Computed values

| Compound | Symmetry | Case | Functional | Remark | Result |
|---|---|---|---|---|---|
| Co2ZrO5 | Cmcm | - | PBE+U | - | computed band gap on the k-point mesh, which may exceed the true gap (0 if below 0.1 eV) 1.17 eV |
| purple plague (AuAl2) | Fm-3m | ε = +1% along [111], all other strain components zero | PET-OMAD-S (machine-learned potential) | without LO-TO splitting | highest optical phonon frequency at Γ 255 cm^-1 |